Simulation summary

| Compound | Symmetry | Case | Method | Remark | Result |
|---|---|---|---|---|---|
| LiAuP₂ | Cc | Au-site Cu (Cu_Au), 1 in every 10 substituted | r2SCAN | - | substitution energy 0.6 eV |
| Ba₅CaSi₁₂ | C2/m | dopants far apart | LDA | - | density of states within about 0.4 eV of the Fermi level 0.527 states/eV per atom |
| NiV₂Se₄ | - | (010)-oriented film, ~8 Å thick, outermost Se replaced by Te | optPBE-vdW | - | density of states within about 0.2 eV of the Fermi level 0.716 states/eV per atom; spin polarisation near the Fermi level 3.70 %; largest spin moment on one atom 1.110 μB |
| TiGa₂F₈ | C2/m | - | r2SCAN | - | lattice constant a 8.353 Å; lattice constant b 6.839 Å; lattice constant c 5.114 Å |
| bcc V | - | substitutional Ti impurity (Ti_V), 1 in every 32 substituted | PBEsol | - | substitution energy 0.3 eV |
| HfZrSe6 | P-1 | - | LDA | doubtful: it includes the strain energy of another functional's geometry | energy of mixing from HfSe3 and ZrSe3 in the P21/m structure 0.038 meV/atom |
| Rb₂BaSn₂Se₄ | C2/m | - | TASK | - | theoretical smallest direct gap 1.564 eV |
| Fe₅Co | P3̄m1 | Fe-site Zn (Zn_Fe) (site 2 of 5), doped with 10% zinc | OFR2 | - | spin polarisation near the Fermi level -61.13 %; net spin moment of the cell 26.74 μB; largest spin moment on one atom 2.656 μB |
| Pt₄NiGa | Cmmm | (010) facet, film 11.1 angstroms in thickness | BLYP | doubtful: it includes the strain energy of another functional's geometry | surface energy 1.1 J/m² |
| V₂Mn₃CoSi₂ | R3m | (112̄0) facet, film 5.9 angstroms in thickness | r2SCAN | doubtful | density of states within about 0.2 eV of the Fermi level 0.551 states/eV per atom; spin polarisation near the Fermi level -36.88 %; largest spin moment on one atom 3.257 μB |
| BaSrIn | F4̄3m | - | HSE06 | doubtful: it includes the strain energy of another functional's geometry | formation energy -0.3 eV per atom |
| CrFeCo2 | P4/mmm | neutral Fe vacancy, 32-atom cell, from the pure elements | r2SCAN | doubtful: the run may have ended in a false, metastable or unconverged electronic or spin state | formation energy 6.9 eV |
| Pb₆Se₅Te | C2/m | (010) facet, film 19.6 angstroms in thickness | HSE06 | - | theoretical band gap 0.8 eV |
| cubic ZrV₂O₇ | Pa3̄ | Zr-site Bi (Bi_Zr), 1 in every 4 substituted | PBEsol | doubtful: the moment doesn't fit the electron count, so bands are partly filled on this k-mesh | net spin moment of the cell 0.739 μB; largest spin moment on one atom 0.113 μB |
| Pt₂B | P6₃/mmc | - | HLE17 | - | density of states within about 0.4 eV of the Fermi level 0.395 states/eV per atom |
| Nb2WMoC4 | P3m1 | (11-20) surface, 7.4 Å film | HSE06 | - | work function 4.0 eV |
| BaMg₃La₂ | P4/mmm | (110) facet, film 11.3 angstroms in thickness | HSE06 | - | density of states within about 0.2 eV of the Fermi level 0.880 states/eV per atom |
| Pb₂SeTe | P4/nmm | (110) facet, film 9.4 angstroms in thickness | PBEsol | - | ionization energy 4.4 eV |
| beta-BeO | - | Be-site Pt (Pt_Be), 1 in every 32 substituted | PBEsol | - | net spin moment of the cell 2 μB; largest spin moment on one atom 0.994 μB |
| Ni₅AgIn₉ | P31m | neutral In antisite on the Ni site (In_Ni) (next to 8 In and 3 Ni), 30-atom simulation cell | SOGGA | - | density of states within about 0.4 eV of the Fermi level 0.286 states/eV per atom |
| RuRhAlSi | F-43m | - | PBEsol | - | volume 13 Å³ per atom |
| LaYRu₂Zn | Cm | Y-site Hf (Hf_Y), 1 in every 6 substituted | r2SCAN+SOC | doubtful: it includes the strain energy of another functional's geometry | substitution energy 0.2 eV |
| Mg₂ZnHgF₄ | P2/m | - | PBEsol | - | volume 17 Å³ per atom |
| ScAg₂Sb | P4/mmm | Sc-site Ta (Ta_Sc), 1 in every 8 substituted | PBEsol | doubtful | substitution energy 2.4 eV |